DFT results

At the r2SCAN+U+rVV10 shifted to the HSE06 gap level, monoclinic Co$_{2}$(CO$_{3}$)Cl$_{2}$ [P2$_{1}$/m] shows a lowest photon energy with direct absorption coefficient α$_{dir}$ ≥ 1 μm⁻¹ of 3.37 eV, a calculated onset–gap separation (E$_{onset}$ − E$_{gap}$) of 0.03 eV, a lowest photon energy with direct absorption coefficient α$_{dir}$ ≥ 10 μm⁻¹ of 4.64 eV, a direct optical absorption coefficient α at λ = 589 nm of 0.00 per μm and an ideal solar conversion efficiency of a 0.5 micron thick PV cell without phonon-assisted absorption of 1.5 %.